DFT results

When full-Heusler MnIr2Al is calculated with vdW-DF2 (remark: without LO-TO splitting), the highest zone-center phonon frequency is 270 cm⁻¹.

When NiSnTe2 (No. 166) is calculated with PBEsol (remark: without LO-TO splitting), the highest zone-center phonon frequency is 174 cm⁻¹.

When Ca4PbTe5 (I4/mmm) (+5.4% shear strain between [100] and [001]) is calculated with PBEsol (remark: without LO-TO splitting), the highest zone-center phonon frequency is 185 cm⁻¹.

We ran PBEsol on ReRh2 (No. 63) (+2% biaxial strain in the (010) plane) (remark: without LO-TO splitting) and found that its highest zone-center phonon frequency is 244 cm⁻¹.